DFT results

GaAlN$_{2}$ [Cm] | GLLB-SC | theoretical band gap: 4.40 eV
AuCu3Ge4 [P2/m] | PET-OMAD-S (machine-learned potential) | VRH shear modulus G: 22.75 GPa | E$_{Hill}$: 63.67 GPa